DFT results

orthorhombic scandium platinum silicide ScPt<sub>2</sub>Si in Cmcm / PET-OMAD-S (machine-learned potential) / B<sub>0</sub>: 180 GPa
monoclinic W<sub>2</sub>Te<sub>3</sub>S in Cm / r2SCAN+rVV10 / B<sub>0</sub>: 42 GPa
NaLiBe2As2 in P-3m1 / PET-OMAD-S+D3(BJ) (machine-learned potential) / B<sub>0</sub>: 52 GPa
tetragonal Au<sub>4</sub>SiO<sub>4</sub> in P4<sub>2</sub>/n / r²SCAN / B<sub>0</sub>: 90 GPa
rhombohedral TiNb<sub>3</sub>CN<sub>3</sub> in R3m / PET-MAD-S 1.6 (machine-learned potential) / B<sub>0</sub>: 252 GPa
trigonal intermetallic MgY<sub>2</sub>Rh<sub>3</sub> in P-3m1 / PET-OMat-S (machine-learned potential) / B<sub>0</sub>: 106 GPa
tetragonal intermetallic Fe<sub>3</sub>Co<sub>3</sub>Ni in I4mm / EAM (force field) / B<sub>0</sub>: 146 GPa
Nb2WS4Se2 in Cm / rVV10 / B<sub>0</sub>: 52 GPa